DFT results

Task: estimate the r2SCAN result for Tc2GaAlGe2 [P4mm].
Answer: magnetization M 0.00 μ_B/atom

Q: What does PET-MAD, in a cluster expansion on structures that the potential relaxed and DFT didn't give for MgZnGe₂As₄ [I4̄, no. 82] (pair: Mg Zn)?
A: The cluster-expansion antisite content at 1000 K based on a machine-learning force field is 50 % and the chemical ordering energy from a cluster expansion fitted to a machine-learning potential is -5 meV per atom.

Q: What does r2SCAN give for KMg₂SbP [P4/nmm, no. 129]?
A: The optical transmission window width above the lowest-energy plasmon is 0.00 eV, the hyperbolic bandwidth is 1.63 eV, the chroma C* is 28, the lightness index L* is 49, the color coordinate a* is 27 and the CIELAB yellow-blue coordinate b* is -7.

Q: What does r2SCAN give for TiNb2C3 [I41/amd]?
A: The atomic volume is 10.9 A^3/atom.

Q: What does r2SCAN+rVV10 give for a (113) slab of Sc₂GaAl₅ [P4/mmm, no. 123]?
A: The work function φ is 4.13 eV.

Q: What does PBEsol give for ScNb₄C₄N [I4/mmm, no. 139]?
A: The bulk modulus is 296 GPa.

Q: What does r2SCAN+U give for SrFeP₂O₇ [P2₁/c, no. 14]?
A: The magnetization M is 0.00 μ_B/atom.

Task: estimate the r2SCAN, of the electrons alone, at long wavelengths result for CaTi2O5 [Cmcm].
Answer: optical anisotropy Δn 0.087 and refractive index 2.264

Q: What does r2SCAN+rVV10 give for HgZn₃Sb₈ [P2₁, no. 4]?
A: The magnetization M is 0.00 μ_B/atom.

Task: estimate the r2SCAN with the coupling to phonons result for Sm₃Os [Pnma, no. 62].
Answer: Sommerfeld constant γ from r2SCAN 8.62 mJ/(mol K²)

Q: What does r2SCAN give for MgZr₃N [Pm3̄m, no. 221]?
A: The shear modulus is 70 GPa and the Young modulus is 179 GPa.

Q: What does HSE06 give for Lu4C3 [I-43d]?
A: The magnetization M is 0.00 μ_B/atom.